Calculated properties

| Compound | Space group | Functional | Shear modulus [GPa] | Young's modulus [GPa] |
|---|---|---|---|---|
| bismuth magnesium telluride (Bi2MgTe4) | R-3m | r2SCAN+rVV10 | 19 | 47 |
| yttrium tungsten oxide (YWO4) | Cmmm | r2SCAN+U | 82 | 216 |
| lithium manganese nitride (Li14MnN5) | Cmcm | r2SCAN | 39 | 96 |
| RbAl4Sb3Te2 | P-4m2 | r2SCAN+rVV10 | 22 | 56 |
| yttrium scandium sulfide (Y5Sc2S8) | Immm | r2SCAN | 55 | 136 |
| scandium copper phosphide (ScCu4P2) | P42/mnm | r2SCAN | 60 | 158 |
| Mn-Ru-Ga compound MnRu3Ga4 | Im-3m | r2SCAN | 99 | 254 |
| PbBAsO5 | P31 | r2SCAN | 43 | 111 |